First-principles data

At the DFT (PBEsol) level, Zr₂NiSi₃ (P6₃/mmc, No. 194) shows a heat of formation of -0.78 eV/atom.

At the rVV10 level, C₂₅H₂₃NS (C2, No. 5) shows a heat of formation of -0.09 eV/atom.

At the DFT-LDA level, CdGeBr₄ (C2/m, No. 12) (remark: doubtful: it includes the strain energy of another functional's geometry) shows a heat of formation of -0.97 eV/atom.

According to MACE-MPA-0 (machine-learned potential), In₂Ga₂PAsSb₂ (Amm2, No. 38) has a heat of formation of -0.18 eV/atom.

According to DFT (r2SCAN), Sr₂Ge₃Se₈ (C2/m, No. 12) has a heat of formation of -0.72 eV/atom.

At the DFT (r2SCAN) level, Y₂Fe₁₇ (R-3m, No. 166) (remark: doubtful: it includes the strain energy of another functional's geometry) shows a heat of formation of 0.07 eV/atom.

According to DFT (PBEsol), HgRhF₆ (R-3, No. 148) has a heat of formation of -1.47 eV/atom.

At the SCAN level, CaSb₂O₄ (I4/mmm, No. 139) shows a heat of formation of -1.80 eV/atom.

At the PET-OMat-S+D3(BJ) (machine-learned potential) level, C₁₈H₁₂P₄ (P-1, No. 2) shows a heat of formation of 0.19 eV/atom.

According to DFT (r2SCAN), WTi2Mo2C5 (R3m) has a heat of formation of -0.38 eV/atom.

At the PET-OMat-S (machine-learned potential) level, CoPd₂ (I4/mmm, No. 139) shows a heat of formation of -0.01 eV/atom.

According to LAK, SnPtS4 (Pma2) (remark: doubtful: it includes the strain energy of another functional's geometry) has a heat of formation of -0.52 eV/atom.

According to PET-OMAD-S (machine-learned potential), InNbPt₂ (P4/mmm, No. 123) has a heat of formation of -0.50 eV/atom.

At the PET-OMat-S (machine-learned potential) level, MoNi₂Ga (P4/mmm, No. 123) shows a heat of formation of -0.19 eV/atom.

According to DFT (PBEsol), Sc₂SnTeSe₄ (P1, No. 1) has a heat of formation of -0.90 eV/atom.

According to DFT-LDA, Au₂In₂Bi (P-3m1, No. 164) (remark: doubtful: it includes the strain energy of another functional's geometry) has a heat of formation of -0.04 eV/atom.